Crystal, Space group, Functional, Result
AgScS2, P3m1, DFT-PBEsol, directionally averaged hole effective mass (harmonic mean) 0.435 m_e; isotropic shear modulus μ (Hill approximation) 21.67 GPa; Hill-averaged Young's modulus 59.61 GPa; elastic modulus C11 115.0 GPa; elastic modulus C12 53.81 GPa
Ru3Ir2Ni2, R-3m, MACE-MPA-0 (machine-learned potential), atomic volume 13.4 A^3/atom